Computed values

r2SCAN gives MoNi$_4$Pd [F$\bar{4}$3m, No. 216] a states at the Fermi level per eV per atom of its element (Mo 4d) of 1.02, a states at the Fermi level per eV per atom of its element (Ni 3d) of 0.79 and a states at the Fermi level per eV per atom of its element (Pd 4d) of 0.20. r2SCAN predicts that AlBaGe$_2$Mg [I$\bar{4}$m2, No. 119] has a states at the Fermi level per eV per atom of its element (Ba 5d) of 0.35, a states at the Fermi level per eV per atom of its element (Al 3p) of 0.17, a states at the Fermi level per eV per atom of its element (Ge 4s) of 0.058 and a states at the Fermi level per eV per atom of its element (Ge 4p) of 0.54. r2SCAN predicts that AsCeNRh [P4/nmm, No. 129] has a states at the Fermi level per eV per atom of its element (Ce 5d) of 0.15, a states at the Fermi level per eV per atom of its element (Ce 4f) of 1.08, a states at the Fermi level per eV per atom of its element (Rh 4d) of 0.72, a states at the Fermi level per eV per atom of its element (As 4s) of 0.006, a states at the Fermi level per eV per atom of its element (As 4p) of 0.40 and a states at the Fermi level per eV per atom of its element (N 2p) of 0.034. r2SCAN predicts that Ta4GaAlB2 [P-6m2] has a states at the Fermi level per eV per atom of its element (Ta 5d) of 0.35, a states at the Fermi level per eV per atom of its element (Ga 4s) of 0.007, a states at the Fermi level per eV per atom of its element (Ga 4p) of 0.12, a states at the Fermi level per eV per atom of its element (Al 3p) of 0.088 and a states at the Fermi level per eV per atom of its element (B 2p) of 0.024. r2SCAN gives SnTi$_3$Zn$_2$ [Cmmm, No. 65] a states at the Fermi level per eV per atom of its element (Ti 3d) of 0.40, a states at the Fermi level per eV per atom of its element (Zn 3d) of 0.008, a states at the Fermi level per eV per atom of its element (Sn 5s) of 0.005 and a states at the Fermi level per eV per atom of its element (Sn 5p) of 0.068. r2SCAN predicts that Ga$_3$Ge$_2$PtSc$_3$ [P$\bar{6}$2m, No. 189] has a states at the Fermi level per eV per atom of its element (Sc 3d) of 0.80, a states at the Fermi level per eV per atom of its element (Pt 5d) of 0.41, a states at the Fermi level per eV per atom of its element (Ga 4s) of 0.092, a states at the Fermi level per eV per atom of its element (Ga 4p) of 0.27, a states at the Fermi level per eV per atom of its element (Ge 4s) of 0.066 and a states at the Fermi level per eV per atom of its element (Ge 4p) of 0.15. r2SCAN gives AgBaPdSn$_2$ [P4/nmm, No. 129] a states at the Fermi level per eV per atom of its element (Ba 5d) of 0.53, a states at the Fermi level per eV per atom of its element (Pd 4d) of 0.24, a states at the Fermi level per eV per atom of its element (Ag 4d) of 0.079, a states at the Fermi level per eV per atom of its element (Sn 5s) of 0.052 and a states at the Fermi level per eV per atom of its element (Sn 5p) of 0.64. r2SCAN predicts that CuFe$_4$Pt$_5$ [P4/mmm, No. 123] has a states at the Fermi level per eV per atom of its element (Fe 3d) of 0.83, a states at the Fermi level per eV per atom of its element (Pt 5d) of 0.26 and a states at the Fermi level per eV per atom of its element (Cu 3d) of 0.20. r2SCAN predicts that GeNi$_2$Zr [Cmcm, No. 63] has a states at the Fermi level per eV per atom of its element (Ni 3d) of 0.59, a states at the Fermi level per eV per atom of its element (Zr 4d) of 0.66, a states at the Fermi level per eV per atom of its element (Ge 4s) of 0.015 and a states at the Fermi level per eV per atom of its element (Ge 4p) of 0.41. r2SCAN gives Fe$_2$IrTa [P4/mmm, No. 123] a states at the Fermi level per eV per atom of its element (Ta 5d) of 0.43, a states at the Fermi level per eV per atom of its element (Fe 3d) of 0.71 and a states at the Fermi level per eV per atom of its element (Ir 5d) of 0.28. r2SCAN gives B$_7$MnTa$_3$ [Cmcm, No. 63] a states at the Fermi level per eV per atom of its element (Ta 5d) of 0.41, a states at the Fermi level per eV per atom of its element (Mn 3d) of 1.19 and a states at the Fermi level per eV per atom of its element (B 2p) of 0.075. r2SCAN gives HfPdPtSc [F$\bar{4}$3m, No. 216] a states at the Fermi level per eV per atom of its element (Sc 3d) of 0.79, a states at the Fermi level per eV per atom of its element (Hf 5d) of 1.02, a states at the Fermi level per eV per atom of its element (Pd 4d) of 0.26 and a states at the Fermi level per eV per atom of its element (Pt 5d) of 0.29. r2SCAN gives Ag$_{11}$Sb$_3$ [Amm2, No. 38] a states at the Fermi level per eV per atom of its element (Ag 4d) of 0.029, a states at the Fermi level per eV per atom of its element (Sb 5s) of 0.027 and a states at the Fermi level per eV per atom of its element (Sb 5p) of 0.33. r2SCAN gives Mo$_4$Sc [I4/m, No. 87] a states at the Fermi level per eV per atom of its element (Sc 3d) of 0.71 and a states at the Fermi level per eV per atom of its element (Mo 4d) of 0.69. r2SCAN predicts that BaMg3Rh2 [Cmcm] has a states at the Fermi level per eV per atom of its element (Ba 5d) of 0.49 and a states at the Fermi level per eV per atom of its element (Rh 4d) of 0.30. r²SCAN+rVV10 gives BaLaPdS$_3$ [Cmcm, No. 63] a states at the Fermi level per eV per atom of its element (Ba 5d) of 0.11, a states at the Fermi level per eV per atom of its element (La 5d) of 0.22, a states at the Fermi level per eV per atom of its element (La 4f) of 0.10, a states at the Fermi level per eV per atom of its element (Pd 4d) of 1.72 and a states at the Fermi level per eV per atom of its element (S 3p) of 0.67. r²SCAN+rVV10 gives BaHfSe$_3$ [P6$_3$/mmc, No. 194] a states at the Fermi level per eV per atom of its element (Ba 5d) of 0.001, a states at the Fermi level per eV per atom of its element (Hf 5d) of 0.011 and a states at the Fermi level per eV per atom of its element (Se 4p) of 0.023. r2SCAN predicts that GeNiTa$_4$ [I422, No. 97] has a states at the Fermi level per eV per atom of its element (Ta 5d) of 0.49, a states at the Fermi level per eV per atom of its element (Ni 3d) of 0.51, a states at the Fermi level per eV per atom of its element (Ge 4s) of 0.006 and a states at the Fermi level per eV per atom of its element (Ge 4p) of 0.056. r2SCAN predicts that Ga$_2$Ge$_3$Sr$_3$ [Cmcm, No. 63] has a states at the Fermi level per eV per atom of its element (Sr 4d) of 0.19, a states at the Fermi level per eV per atom of its element (Ga 4s) of 0.037, a states at the Fermi level per eV per atom of its element (Ga 4p) of 0.092, a states at the Fermi level per eV per atom of its element (Ge 4s) of 0.021 and a states at the Fermi level per eV per atom of its element (Ge 4p) of 0.19. r2SCAN gives Ga$_4$ScSr [P6/mmm, No. 191] a states at the Fermi level per eV per atom of its element (Sr 4d) of 0.31, a states at the Fermi level per eV per atom of its element (Sc 3d) of 0.58, a states at the Fermi level per eV per atom of its element (Ga 4s) of 0.010 and a states at the Fermi level per eV per atom of its element (Ga 4p) of 0.18. r2SCAN predicts that Rh8Ir2Pt [C2/m] has a states at the Fermi level per eV per atom of its element (Rh 4d) of 1.18, a states at the Fermi level per eV per atom of its element (Ir 5d) of 0.93 and a states at the Fermi level per eV per atom of its element (Pt 5d) of 0.80. r2SCAN predicts that Zr5Zn2Sb [I4/mcm] has a states at the Fermi level per eV per atom of its element (Zr 4d) of 0.92, a states at the Fermi level per eV per atom of its element (Zn 3d) of 0.017, a states at the Fermi level per eV per atom of its element (Sb 5s) of 0.015 and a states at the Fermi level per eV per atom of its element (Sb 5p) of 0.079. r2SCAN gives Ag$_9$Pd$_4$Sc$_{11}$ [Cmmm, No. 65] a states at the Fermi level per eV per atom of its element (Sc 3d) of 0.98, a states at the Fermi level per eV per atom of its element (Pd 4d) of 0.093 and a states at the Fermi level per eV per atom of its element (Ag 4d) of 0.062. r2SCAN gives Sb$_3$Sc$_4$ [I$\bar{4}$3d, No. 220] a states at the Fermi level per eV per atom of its element (Sc 3d) of 0.49, a states at the Fermi level per eV per atom of its element (Sb 5s) of 0.003 and a states at the Fermi level per eV per atom of its element (Sb 5p) of 0.062. r²SCAN+rVV10 predicts that Sb$_2$Sr [Cmm2, No. 35] has a states at the Fermi level per eV per atom of its element (Sr 4d) of 0.16, a states at the Fermi level per eV per atom of its element (Sb 5s) of 0.013 and a states at the Fermi level per eV per atom of its element (Sb 5p) of 0.21. r2SCAN gives NbNiTa [Fddd, No. 70] a states at the Fermi level per eV per atom of its element (Ta 5d) of 1.16, a states at the Fermi level per eV per atom of its element (Nb 4d) of 1.18 and a states at the Fermi level per eV per atom of its element (Ni 3d) of 0.57. r2SCAN gives Ge$_2$IrMg$_2$ [C2/m, No. 12] a states at the Fermi level per eV per atom of its element (Ir 5d) of 0.34, a states at the Fermi level per eV per atom of its element (Ge 4s) of 0.031 and a states at the Fermi level per eV per atom of its element (Ge 4p) of 0.36. r2SCAN predicts that ScZr9Al2 [P4/mmm] has a states at the Fermi level per eV per atom of its element (Sc 3d) of 0.90, a states at the Fermi level per eV per atom of its element (Zr 4d) of 1.03 and a states at the Fermi level per eV per atom of its element (Al 3p) of 0.38. r2SCAN predicts that Ba$_2$CuGe$_4$Pd$_3$ [P$\bar{4}$m2, No. 115] has a states at the Fermi level per eV per atom of its element (Ba 5d) of 0.54, a states at the Fermi level per eV per atom of its element (Pd 4d) of 0.29, a states at the Fermi level per eV per atom of its element (Cu 3d) of 0.18, a states at the Fermi level per eV per atom of its element (Ge 4s) of 0.043 and a states at the Fermi level per eV per atom of its element (Ge 4p) of 0.67. r2SCAN gives YRhGe3 [Pmn21] a states at the Fermi level per eV per atom of its element (Y 4d) of 0.26, a states at the Fermi level per eV per atom of its element (Rh 4d) of 0.23, a states at the Fermi level per eV per atom of its element (Ge 4s) of 0.028 and a states at the Fermi level per eV per atom of its element (Ge 4p) of 0.20. r2SCAN gives Ca$_4$InSi$_3$ [Pmm2, No. 25] a states at the Fermi level per eV per atom of its element (Ca 3d) of 0.17, a states at the Fermi level per eV per atom of its element (In 5s) of 0.008, a states at the Fermi level per eV per atom of its element (In 5p) of 0.28 and a states at the Fermi level per eV per atom of its element (Si 3p) of 0.12. r2SCAN gives Ce$_2$Ga$_{10}$Pd [I4/mmm, No. 139] a states at the Fermi level per eV per atom of its element (Ce 5d) of 0.27, a states at the Fermi level per eV per atom of its element (Ce 4f) of 0.42, a states at the Fermi level per eV per atom of its element (Pd 4d) of 0.095, a states at the Fermi level per eV per atom of its element (Ga 4s) of 0.054 and a states at the Fermi level per eV per atom of its element (Ga 4p) of 0.15.